Computed values

PBEsol on HSE06 geometries gives the In-Li pair (In_Ga–Li_Ga) in gallium mononitride (charge -1, spin 1/2, about Cs symmetry, nucleus: N with 2 Ga at 1.88 Å, 1 Li at 1.95 Å and 1 In at 2.08 Å, 3.24 Å from the atom with the most spin) an a_iso(¹⁴N) of 5.35 MHz, a ¹⁴N dipolar HFCC A_dip (A∥ = A_iso + 2A_dip) of 4.29 MHz, a ¹⁴N nuclear quadrupole coupling constant of -1.63 MHz and an integrated spin magnetization in the atom's Voronoi volume of 0.089 electrons.
HSE06 hybrid DFT predicts that Sc on Al's site next to Zr on Al's site in wurtzite AlN in P63mc (charge -1, spin 1, about Cs symmetry, nucleus: N with 3 Al at 1.87 to 1.89 Å, 1 Sc at 2.13 Å and 1 Zr at 2.71 Å, 2.71 Å from the atom with the most spin) has an a_iso(¹⁴N) of -1.11 MHz, a ¹⁴N dipolar HFCC A_dip (A∥ = A_iso + 2A_dip) of 0.64 MHz, a ¹⁴N nuclear quadrupole coupling constant of -1.24 MHz, an asymmetry parameter of the electric-field-gradient (EFG) tensor of 0.85, an integrated spin magnetization in the atom's Voronoi volume of 0.064 electrons and an atomic s spin population ρs (PAW sphere) of -0.001 electrons.
r²SCAN on HSE06 geometries gives the B-Si pair (B_N–Si_B) in h-boron nitride (at the measured lattice, charge 0, spin 1/2, about Cs symmetry, nucleus: N with 3 B at 1.43 to 1.46 Å, 2.54 Å from the atom with the most spin, mean of 2 alike) (remark: in a test radical the isotropic part was over 25% off the all-electron value) an a_iso(¹⁴N) of 2.97 MHz and a ¹⁴N dipolar HFCC A_dip (A∥ = A_iso + 2A_dip) of 1.52 MHz.